1. (101) MgHgCd$_2$Se$_4$ surface (I$\bar{4}$2m), top layer a half layer of Hg, then Se, from the bulk band edges: r2SCAN+rVV10 ionisation energy 6.4 eV
2. MgZn$_2$S$_3$ (Imm2), S on the Zn site: r2SCAN with HSE06 band edges (-/2-) CTL above the VBM 2.68 eV, (-/2-) CTL below the CBM 1.01 eV
3. α-PbO2-type SnO2 (Pbcn), C on O's site: DD-RSH-CAM (remark: further charges may be stable) acceptor ionization energy (0/-) 3.80 eV, (0/-) CTL below the CBM 0.52 eV
4. Zn$_3$In$_2$Se$_6$ (R3), Mg on the In site, site 3a at 0 0 0.16: r2SCAN+rVV10 with HSE06 band edges (remark: further charges may be stable) acceptor ionization energy (0/-) 0.41 eV, (0/-) CTL below the CBM 1.47 eV